Simulation summary

Within r²SCAN, a neutral C interstitial in NbWCo6 (space group P-6m2) (24-atom cell, from the pure elements) (remark: doubtful: it includes the strain energy of another functional's geometry) is found to have an E_form of 0.57 eV. Within r²SCAN, a neutral Al vacancy (next to 9 Al and 3 Ga) in Ag₃Ga₂Al₆ (space group R3̄m, No. 166) (44-atom cell, from the pure elements) (remark: doubtful) is found to have an E_form of 0.45 eV. A neutral Al-on-B antisite in Ga2Al3BN6 (space group R3) (48-atom cell, from the pure elements) was studied in optB88-vdW (remark: doubtful: it includes the strain energy of another functional's geometry), where its E_form equals -1.40 eV. Within PET-OMat-S (machine-learned potential), a neutral Ag-on-Sc antisite in Sc₂FeAg (space group P4/mmm, No. 123) (32-atom cell, from the pure elements) is found to have an E_form of 1.09 eV. A neutral Al-on-Mg antisite in MgFeAlO₄ (space group Imma, No. 74) (28-atom cell, from the pure elements) was studied in GGA-PBEsol, where its E_form equals -1.24 eV. Within HSE06, a neutral Mg-on-Ga antisite in Mg₃Y₃PdGa₂ (space group P31m, No. 157) (27-atom cell, from the pure elements) (remark: doubtful: it includes the strain energy of another functional's geometry) is found to have an E_form of 1.93 eV. A neutral Si vacancy (site 3 of 4) in Ir3RhSi4 (space group Pm) (32-atom cell, from the pure elements) was studied in PET-OMat-S (machine-learned potential), where its E_form equals 3.13 eV. Within r2SCAN+SOC, a neutral Zr-on-Cu antisite in CsCuZrSe₃ (space group Cmcm, No. 63) (36-atom cell, from the pure elements) (remark: doubtful: it includes the strain energy of another functional's geometry) is found to have an E_form of -0.22 eV. A neutral Si vacancy (site 3 of 7) in Si11C (space group Pmm2) (48-atom cell, Si-rich) was studied in r²SCAN (remark: doubtful), where its E_form equals 3.15 eV. Within r²SCAN, a neutral La-on-Ag antisite in La₅AgSn₂ (space group I4/mmm, No. 139) (32-atom cell, from the pure elements) is found to have an E_form of -0.67 eV. A neutral Y-on-Sc antisite in YSc₂GaN (space group P4/mmm, No. 123) (30-atom cell, from the pure elements) was studied in GGA-PBEsol, where its E_form equals 0.40 eV. A neutral Rh-on-V antisite in Hf2V3Rh (space group R-3m) (24-atom cell, from the pure elements) was studied in rev-vdW-DF2 (remark: doubtful: it includes the strain energy of another functional's geometry), where its E_form equals -1.01 eV.